Computed values

trigonal GeBi2In2S7 (P-3m1, trigonal) by rev-vdW-DF2 (remark: doubtful: the reference from which the result counts may be unsound) -> energy of formation -0.5 eV per atom
trigonal Ni-Au-Pd-In compound NiAuPd2In2 (P3m1, trigonal) by SevenNet-0 (machine-learned potential) (remark: without LO-TO splitting) -> top optical phonon 154 cm⁻¹
orthorhombic Zn3Cd3S5Se (Pmm2, orthorhombic) by DFT-PBEsol -> energy of formation -0.5 eV per atom
hexagonal ordered In0.5Ga0.5Se (P-6m2, hexagonal), with the lattice vectors of InGaS2 by LDA (VWN) -> calculated band gap 0.7 eV